Simulation summary

With DFT-PBEsol, we obtain for In3Al4AsBi6 (space group R3m) (+1.6% uniaxial strain along [0001]) a cell volume per atom of 33.4 Å³/atom.

Calculations on MnCoBi$_{3}$ (space group Cmmm) with DFT-r2SCAN yield a cell volume per atom of 24.7 Å³/atom.